## Sr2AlNbO6 in Fm-3m
DFT (r2SCAN) results
ΔHf: -3.29 eV/atom

## NaHgCdInTe4 in I-4
hybrid DFT (HSE06) results
calculated Eg (direct): 1.13 eV